Simulation summary

With HSE06 hybrid DFT, we obtain for the (10-10) surface of ScZr8 (P6/mmm) (22.3 Å film) (remark: doubtful: it includes the strain energy of another functional's geometry) a γ_surf of 2.1 J/m².

Calculations on a hexagonal VSn(10-10) slab (P6/mmm, no. 191) (12.5 Å film) with r2SCAN meta-GGA yield a γ_surf of 1.5 J/m².

Calculations on a hexagonal Zr2VC(11-20) slab (P63/mmc, no. 194) (6.4 Å film) with PET-OMat-S (machine-learned potential) yield a γ_surf of 1.5 J/m².

Calculations on a hexagonal IrAl2(10-10) slab (P-62m, no. 189) (12.3 Å film) with HSE06 hybrid DFT (remark: doubtful: it includes the strain energy of another functional's geometry) yield a γ_surf of 2.0 J/m².

With PET-OMat-S (machine-learned potential), we obtain for an orthorhombic ordered In0.5Al0.5P0.5As0.5(100) slab (Pmn21, no. 31) (10.2 Å film) a γ_surf of 0.6 J/m².

Calculations on a tetragonal CeIr2Ge2(100) slab (P4/nmm, no. 129) (4.2 Å film) with SevenNet-l3i5 (machine-learned potential) yield a γ_surf of 1.1 J/m².

With PET-OMat-S (machine-learned potential), we obtain for a tetragonal AlB2N2P(100) slab (I-4m2, no. 119) (7.4 Å film) a γ_surf of 1.4 J/m².

Calculations on the (010) surface of La6CuSe5 (C2/m) (6.4 Å film) with HSEsol (remark: doubtful: it includes the strain energy of another functional's geometry) yield a γ_surf of 1.0 J/m².

Calculations on a D022 TaNi3(100) slab (I4/mmm, no. 139) (3.6 Å film) with r2SCAN meta-GGA yield a γ_surf of 3.0 J/m².

With r2SCAN+SOC, we obtain for a monoclinic Nb2W2Mo3(100) slab (C2/m, no. 12) (14.9 Å film) (remark: doubtful: it includes the strain energy of another functional's geometry) a γ_surf of 3.3 J/m².

Calculations on a ζ-V4C3(10-11) slab (12.5 Å film) with BEEF-vdW (remark: doubtful: it includes the strain energy of another functional's geometry) yield a γ_surf of 3.4 J/m².

Calculations on a tetragonal CaPtGeSi2(100) slab (I4mm, no. 107) (12.8 Å film) with r2SCAN+SOC yield a γ_surf of 0.9 J/m².

With HSE06 hybrid DFT, we obtain for a triclinic Lu4Hf3O12(001) slab (P-1, no. 2) (12.4 Å film) a γ_surf of 1.7 J/m².

Calculations on a trigonal HfNb2C3(10-10) slab (P-3m1, no. 164) (11.0 Å film) with r2SCAN meta-GGA yield a γ_surf of 3.7 J/m².

Calculations on the (100) surface of YRh3P (I4mm) (5.9 Å film) with DFT (PBEsol) yield a γ_surf of 2.0 J/m².

Calculations on a tetragonal ordered Cd0.2Zn0.8S0.8Se0.2(100) slab (I-4m2, no. 119) (7.8 Å film) with r2SCAN meta-GGA yield a γ_surf of 0.5 J/m².